Computed values

formula & symmetry & method & remark & formation energy [eV per atom] \\
\hline
LiAsI$_{4}$ & C2/m & DFT (LDA) & - & -0.89 \\
AlB$_{5}$N$_{3}$P$_{3}$ & P$\bar{6}$m2 & PET-OMat-S (machine-learned potential) & doubtful: it includes the strain energy of another functional's geometry & 0.01 \\
SrTi$_{2}$SnO$_{6}$ & Fm$\bar{3}$m & SevenNet-l3i5 (machine-learned potential) & - & -2.66 \\
In$_{3}$Cu$_{5}$O$_{4}$ & Pm & DFT-PBE & - & -0.41 \\
LiAgF2 & I-42d & DFT-PBEsol & - & -1.87 \\
HfZr$_{2}$O$_{6}$ & P$\bar{3}$m1 & DFT (LDA) & - & -3.90 \\
BAlNP & R3m & DFT-PBEsol & - & -0.82 \\
BiTiO$_{3}$ & R3m & DFT-PBEsol & - & -2.06 \\
In$_{2}$Al$_{3}$NAs$_{4}$ & R3m & DFT-PBEsol & - & -0.22 \\
BaCaHfTiO6 & I-4 & DFT (LDA) & - & -3.63 \\
GaScSi$_{2}$O$_{7}$ & C2 & SevenNet-l3i5 (machine-learned potential) & - & -2.72 \\
ordered Sc$_{2}$IrIn$_{0.5}$Al$_{0.5}$ & Pmmm & PW91 & - & -0.76 \\